NaBe2Zn2P3 (space group C2/m) / PBEsol / NaBe4P3–NaZn4P3 mixing energy (R-3m endmembers as reference) 67.87 meV per atom